| compound | space group | theory | calculated direct band gap [eV] | calculated band gap including spin-orbit coupling [eV] |
|---|---|---|---|---|
| Al1 Be2 Li1 S4 | I-42m, no. 121 | HSE06 | 4.22 | 4.20 |